Calculated properties

Σ5 (670)/(92̄0)[001] asymmetric tilt boundary in an fcc Rh bicrystal | GGA-PBEsol (remark: the same calculation in r2SCAN missed its lab check) | GB energy: 1.774 J m-2